Simulation summary

WSCl4 (space group P-1) by r2SCAN+D3(BJ) (remark: doubtful) => mean electron effective mass 3.40 electron masses
VIrCoNi (space group Pmmm) by PBEsol => volume 11.7 Å³ per atom
CaIn2O4 (space group R-3m) by SCAN+rVV10 (remark: doubtful: it includes the strain energy of another functional's geometry) => formation energy -2.21 eV per atom
Ag2Cu2O3 (space group I41/amd), under 3 GPa pressure by PBEsol => spin polarisation near the Fermi level 6.48 %
CaMg5Se6 (space group C2/m), under biaxial strain of -0.8% in the (100) plane by HSEsol => computed smallest direct gap 3.357 eV
Sn5C3Ge2 (space group P3m1) by PET-MAD-S 1.6 (machine-learned potential) (remark: without LO-TO splitting) => highest zone-center phonon frequency 596 cm⁻¹
WAl2 (space group P6422) by r2SCAN => density of states within about 0.2 eV of the Fermi level 0.697 states/eV per atom
Sc3Pt (space group Cmcm) by r2SCAN => density of states within about 0.2 eV of the Fermi level 1.302 states/eV per atom
Ta3SBr7 (space group Cm), +3% uniaxial strain along [010] by HSE06+D3(BJ) => onset of strong absorption (10 per μm) 1.743 eV, reflectance at 589 nm 14.55 %, refractive index at 589 nm 2.216, extinction coefficient at 589 nm 0.175, refractive index at 193 nm 2.402, extinction coefficient at 193 nm 0.862
K2SrCd2Te4 (space group C2/m) by PET-OMat-S (machine-learned potential) (remark: without LO-TO splitting) => highest zone-center phonon frequency 158 cm⁻¹
Li8Hg (space group I4/mmm) by r2SCAN (remark: doubtful: two programs disagree under PBEsol) => mean distance to the nearest neighbour 2.823 Å
In2Sb2S3Te3 (space group P2/m), on the lattice of Bi2Sb2S3Te3 by HSE06+D3(BJ) => computed band gap 0.00 eV
Nb2SiC (space group P63/mmc), cell parameters taken from Nb2AlC by PBEsol => computed band gap 0.00 eV
TaSe2 (space group Fmm2), under biaxial strain of +2% in the (010) plane by rVV10 => density of states within about 0.2 eV of the Fermi level 0.902 states/eV per atom, mean Fermi velocity 2.403 10⁵ m/s, energy relative to the unstrained cell 10.69 meV/atom, mean in-plane stress, positive in tension 3.558 GPa
Pt3Ni (space group P4/mmm), +1.6% [001] uniaxial strain, lateral dimensions fixed by WC => density of states within about 0.2 eV of the Fermi level 1.514 states/eV per atom, mean Fermi velocity 3.253 10⁵ m/s, spin polarisation near the Fermi level -20.98 %, largest spin moment on one atom 0.763 μB
CrS (space group P63/mmc), on the lattice of CrSe by LDA => density of states within about 0.2 eV of the Fermi level 0.879 states/eV per atom, spin polarisation near the Fermi level 17.55 %, largest spin moment on one atom 2.637 μB, magnetocrystalline anisotropy (positive for an easy axis) -0.126 meV/atom, magnetocrystalline anisotropy per volume (positive for an easy axis) -1.301 MJ/m³, orbital moment of the most magnetic element -0.026 μB [expt.: unstrained CrS (C2/c): ordered moment = 3.4 μB (for Cr, 77 K)]
TaNbCo2Al4 (space group P-4m2) by OFR2 => formation energy -0.22 eV per atom
Cd4BeS5 (space group I-4m2) by PBEsol (remark: without LO-TO splitting) => highest zone-center phonon frequency 499 cm⁻¹
C4H8N3O4As (space group P1), under 0.5 GPa pressure by N12 (remark: doubtful) => mean electron effective mass 5.00 electron masses
HfRhIn5 (space group P4/mmm) by PET-OMat-S (machine-learned potential) => shear modulus (Hill average) 28.76 GPa, Young's modulus (Hill average) 77.06 GPa, elastic constant C11 127.3 GPa, elastic constant C12 46.26 GPa, elastic constant C13 67.07 GPa, elastic constant C33 106.6 GPa
BiInOS2 (space group P4/nmm) by rev-vdW-DF2 => mean electron effective mass 0.33 electron masses
FeCoPtNi5 (space group Pmm2) by HSE06 => density of states within about 0.2 eV of the Fermi level 0.289 states/eV per atom, spin polarisation near the Fermi level -45.49 %, largest spin moment on one atom 3.360 μB
Cu8Ga (space group I4/mmm) by r2SCAN => density of states within about 0.2 eV of the Fermi level 0.288 states/eV per atom
Ag2CdSnSSe3 (space group Aem2) by PET-OMAD-S (machine-learned potential) => formation energy -0.27 eV per atom